DFT results

According to DFT (r2SCAN), Pd2PtB2 [C2] has a density of states within about 0.2 eV of the Fermi level of 0.142 states/eV per atom.